When Bi2KO6Sc (No. 146) (R3 ordered phase, 38% dissimilar pairs) is calculated with DFT-HSE06, the density ρ is 6.809 g/cm³, the average nearest-neighbor distance is 2.162 Å, the unit-cell parameter a is 5.751 Å and the lattice constant c is 30.55 Å. We ran DFT-r2SCAN on Zn2NF (Fd-3m) and found that its density ρ is 6.199 g/cm³, its average nearest-neighbor distance is 2.155 Å, its unit-cell parameter a is 8.887 Å and its ⟨dNN⟩ (Zn site, 6-fold coordination) is 2.233 Å. When Cu3AgGe2S4Se2 (P1) is calculated with DFT-r2SCAN, the density ρ is 4.981 g/cm³, the average nearest-neighbor distance is 2.291 Å, the unit-cell parameter a is 6.391 Å, the cell length b is 6.595 Å, the lattice constant c is 6.628 Å and the ⟨dNN⟩ (Ge site, 4-fold coordination) is 2.334 Å. When Au2Nb3V (No. 12) is calculated with DFT-r2SCAN, the density ρ is 11.87 g/cm³, the average nearest-neighbor distance is 2.743 Å, the unit-cell parameter a is 8.547 Å, the cell length b is 6.986 Å, the lattice constant c is 7.099 Å and the conventional unit cell angle β is 107.1 °. When ordered Mo0.5W0.5TlO4 (No. 47) is calculated with DFT-r2SCAN, the density ρ is 8.512 g/cm³ and the average nearest-neighbor distance is 1.990 Å. We ran DFT-PBEsol on Fe3Ir2PdNi6 (Pmm2) and found that its density ρ is 11.96 g/cm³, its average nearest-neighbor distance is 2.512 Å, its unit-cell parameter a is 3.587 Å, its cell length b is 3.615 Å, its lattice constant c is 10.82 Å and its ⟨dNN⟩ (Ir site, 12-fold coordination) is 2.571 Å. When InPS3 (No. 71) is calculated with DFT-HSE06, the density ρ is 3.095 g/cm³, the average nearest-neighbor distance is 2.260 Å, the unit-cell parameter a is 7.148 Å, the cell length b is 8.102 Å, the lattice constant c is 8.966 Å and the ⟨dNN⟩ (In site, 13-fold coordination) is 3.588 Å. We ran DFT-r2SCAN on FeMg4STe4 (No. 82) and found that its density ρ is 3.821 g/cm³, its average nearest-neighbor distance is 2.562 Å, its unit-cell parameter a is 9.833 Å, its lattice constant c is 6.252 Å and its ⟨dNN⟩ (Fe site, 4-fold coordination) is 2.649 Å. Experiment gives AgCl6Cs2Sc (Fm-3m) a = 10.452 Å (elpasolite (cubic K2NaAlF6 type), powder X-ray diffraction). When AgCl6Cs2Sc (No. 225) is calculated with DFT-HSE06, the density ρ is 3.566 g/cm³, the average nearest-neighbor distance is 2.774 Å, the unit-cell parameter a is 10.55 Å and the mean first-shell distance at the Cl site is 2.498 Å. When Dy2Pd3Si4Zn (No. 115) is calculated with DFT-PBEsol, the density ρ is 8.117 g/cm³, the average nearest-neighbor distance is 2.546 Å, the unit-cell parameter a is 4.069 Å, the lattice constant c is 10.15 Å and the ⟨dNN⟩ (Dy site, 16-fold coordination) is 3.183 Å. When K2PdTe2 (No. 36) is calculated with DFT-r2SCAN, the density ρ is 4.327 g/cm³, the average nearest-neighbor distance is 2.989 Å, the unit-cell parameter a is 4.031 Å, the cell length b is 12.77 Å, the lattice constant c is 13.12 Å and the ⟨dNN⟩ (Te site, 2-fold coordination) is 2.665 Å. We ran r2SCAN+rVV10 on CoI3In (No. 12) and found that its density ρ is 4.900 g/cm³, its average nearest-neighbor distance is 2.712 Å, its unit-cell parameter a is 13.01 Å, its cell length b is 10.36 Å, its lattice constant c is 5.579 Å and its conventional unit cell angle β is 90.94 °. When FeMn3Ni12 (No. 229) is calculated with DFT-PBEsol, the density ρ is 8.928 g/cm³, the average nearest-neighbor distance is 2.469 Å, the unit-cell parameter a is 7.007 Å and the ⟨dNN⟩ (Ni site, 12-fold coordination) is 2.477 Å. When V2MnAl (P42/mmc) is calculated with DFT-r2SCAN, the density ρ is 6.041 g/cm³, the average nearest-neighbor distance is 2.393 Å, the unit-cell parameter a is 4.635 Å, the lattice constant c is 4.703 Å and the ⟨dNN⟩ (Mn site, 14-fold coordination) is 2.705 Å. We ran DFT-r2SCAN on Al2AuGeSr (No. 107) and found that its density ρ is 6.544 g/cm³, its average nearest-neighbor distance is 2.708 Å, its unit-cell parameter a is 4.299 Å, its lattice constant c is 11.29 Å and its ⟨dNN⟩ (Al site, 8-fold coordination) is 2.830 Å. When CaGe4LaMn4 (No. 123) is calculated with DFT-PBEsol, the density ρ is 6.693 g/cm³, the average nearest-neighbor distance is 2.544 Å, the unit-cell parameter a is 3.959 Å, the lattice constant c is 10.91 Å and the ⟨dNN⟩ (Mn site, 4-fold coordination) is 2.402 Å. When H6NO2Sb (No. 65) is calculated with r2SCAN+D3(BJ) (remark: doubtful), the density ρ is 2.830 g/cm³ and the cell length b is 6.461 Å. We ran DFT-PBEsol on Ba4Cu2OS5 (No. 12) and found that its density ρ is 4.894 g/cm³, its average nearest-neighbor distance is 2.436 Å, its unit-cell parameter a is 6.283 Å, its cell length b is 14.71 Å, its lattice constant c is 6.279 Å and its conventional unit cell angle β is 94.54 °. When NRuTa (No. 129) is calculated with DFT-r2SCAN, the density ρ is 13.66 g/cm³, the average nearest-neighbor distance is 2.138 Å, the unit-cell parameter a is 3.010 Å, the lattice constant c is 7.945 Å and the mean first-shell distance at the Ru site is 2.125 Å. When ordered Ga0.875Al0.125S (No. 156) is calculated with r2SCAN+D3(BJ), the density ρ is 3.716 g/cm³, the average nearest-neighbor distance is 2.323 Å, the unit-cell parameter a is 3.576 Å, the lattice constant c is 31.13 Å and the ⟨dNN⟩ (S site, 3-fold coordination) is 2.323 Å. When HfMoS6Sn (No. 8) is calculated with r2SCAN+D3(BJ), the density ρ is 5.128 g/cm³, the average nearest-neighbor distance is 2.470 Å, the unit-cell parameter a is 13.11 Å, the cell length b is 3.505 Å, the lattice constant c is 8.528 Å and the conventional unit cell angle β is 104.7 °. When CaCrO2 (No. 123) is calculated with DFT-r2SCAN (remark: not the ground state), the density ρ is 4.255 g/cm³, the average nearest-neighbor distance is 2.097 Å, the unit-cell parameter a is 3.916 Å, the lattice constant c is 3.158 Å and the ⟨dNN⟩ (Cr site, 4-fold coordination) is 1.958 Å. When TaMo15 (Pm-3m) (+1.5% biaxial strain in the (001) plane) is calculated with DFT-r2SCAN, the density ρ is 10.45 g/cm³, the average nearest-neighbor distance is 2.747 Å, the smallest first-neighbour distance of tantalum is 2.772 Å, the longest Ta bond length in the first coordination shell is 2.772 Å and the out-of-plane strain normal to (001) is -0.841 %. We ran DFT-r2SCAN on H6IrZn (No. 148) and found that its density ρ is 7.176 g/cm³, its average nearest-neighbor distance is 1.685 Å, its unit-cell parameter a is 4.591 Å, its lattice constant c is 10.03 Å and its ⟨dNN⟩ (H site, 2-fold coordination) is 1.742 Å.